Simulation summary

formula	symmetry	case	method	remark	substitution energy [eV]
AuSr₂Ge₃	Fmmm	Zn atom occupying a Ge lattice site (Zn_Ge) (site 2 of 2), 1 in 12	r²SCAN+SOC	doubtful: it includes the strain energy of another functional's geometry	0.39
TiMn₂CoO₆	R3	Cd atom occupying a Mn lattice site (Cd_Mn) (site 1 of 2), 1 in 8	r²SCAN	-	3.21
InLa₃O₆	Cmc2₁	S atom occupying an O lattice site (S_O) (site 4 of 4), 1 in 24	r²SCAN+D3(BJ)-ATM	doubtful: it includes the strain energy of another functional's geometry	2.40
stannite HgCu₂SiTe₄	-	Au atom occupying a Cu lattice site (Au_Cu), 1 in 8	GGA-PBEsol	-	0.28
AgCuIn4	Fmmm	Pt substituting for Cu, 1 in 4	HSE	doubtful: it includes the strain energy of another functional's geometry	-1.60
AlGa₆P₆As	R3m	In atom occupying a Ga lattice site (In_Ga) (site 3 of 6), 1 in 18	SevenNet-0 (machine-learned potential)	-	0.47
SnZr₅Ge₂	Fmmm	Al atom occupying a Ge lattice site (Al_Ge), 1 in 8	r²SCAN	-	1.09
YbLaS₃	Cmcm	Ba atom occupying a La lattice site (Ba_La), 1 in 6	TM	doubtful: it includes the strain energy of another functional's geometry	2.12
AlGa₂As₃	I4̄m2	Ge atom occupying a Ga lattice site (Ge_Ga), under -1.2% of biaxial strain in the (001) plane, 1 in 10	LDA	doubtful: it includes the strain energy of another functional's geometry	1.44
AlCo₂Si₂	P3̄m1	Ge atom occupying a Co lattice site (Ge_Co), 1 in 12	r²SCAN	-	3.18
Al₅Ga₃N₇P	P3m1	Cd atom occupying an Al lattice site (Cd_Al) (site 1 of 5), 1 in 15	r²SCAN+D3(BJ)-ATM	-	3.73
WNb₂ZrN₄	P3m1	Mo atom occupying a Nb lattice site (Mo_Nb) (site 1 of 2), 1 in 8	HSE	-	1.89
tetragonal platinum(II) sulfide	-	Be atom occupying a Pt lattice site (Be_Pt), 1 in 16	r²SCAN	-	-0.04
HfTaN2	P-3m1	Zr substituting for Hf, 1 in 9	r²SCAN	-	-0.16
CaAl₂O₄ (monocalcium aluminate)	P2₁/m	Na atom occupying an Al lattice site (Na_Al) (site 1 of 2), 1 in 8	r²SCAN+rVV10	-	8.93
WTiMo2S8	P3m1	Cr substituting for Mo (site 1 of 2), 1 in 6	r²SCAN	doubtful: it includes the strain energy of another functional's geometry	1.26
Sc₃GeS₂	P3̄m1	Co atom occupying a Ge lattice site (Co_Ge), 1 in 4	HSE	-	2.74
scheelite-type scandium vanadate	I4₁/a	Pd atom occupying a vanadium lattice site (Pd_V), 1 in 4	GAM	doubtful: it includes the strain energy of another functional's geometry	9.29
RhNiP	P4/nmm	Cu substituting for Ni, 1 in 8	PET-OMat-S (machine-learned potential)	-	1.04
Ti2TlC	P63/mmc	N substituting for C, 1 in 8	HSE	doubtful: it includes the strain energy of another functional's geometry	-1.64
ZnAu₂Pt	P4mm	Al atom occupying a Zn lattice site (Al_Zn), 1 in 8	mBEEF	doubtful: it includes the strain energy of another functional's geometry	-1.34
CaRh4P3	P4/mmm	Fe substituting for Rh, 1 in 16	AM05	doubtful: it includes the strain energy of another functional's geometry	0.40
CdSb2	P-3m1	P substituting for Sb, 1 in 18	r²SCAN	-	0.35
InAl7P2As6	Pm	Ga substituting for Al (site 6 of 7), 1 in 14	HSE	doubtful: it includes the strain energy of another functional's geometry	0.35
ZrHf₃S₇Te	P3m1	Bi atom occupying a Zr lattice site (Bi_Zr), 1 in 4	LDA	doubtful: it includes the strain energy of another functional's geometry	4.38
Zn₄La₂MgSi₃	C222	Li atom occupying a Zn lattice site (Li_Zn) (site 1 of 3), 1 in 12	HSE	-	-0.65
Zn₂HgCdTe₄	Pmm2	Mg atom occupying a Zn lattice site (Mg_Zn), 1 in 8	PET-MAD-S 1.6 (machine-learned potential)	-	-1.01
In₄PdSr	P2₁/m	La atom occupying a Sr lattice site (La_Sr), 1 in 4	HSE	-	-0.78
Pb₃Zr₅	P6₃/mcm	Sc atom occupying a Zr lattice site (Sc_Zr) (8-fold site), 1 in 20	SG4	doubtful: it includes the strain energy of another functional's geometry	-0.16
HfTi4NbN6	P4/mmm	Zr substituting for Ti (site 2 of 2), 1 in 16	GGA-PBEsol	-	0.17
rhombohedral molybdenum diboride	-	Ga atom occupying a Mo lattice site (Ga_Mo), 1 in 8	BEEF-vdW	-	3.34
Ca2In8Sn	Cmmm	Sr substituting for Ca, 1 in 6	LDA	doubtful: it includes the strain energy of another functional's geometry	0.12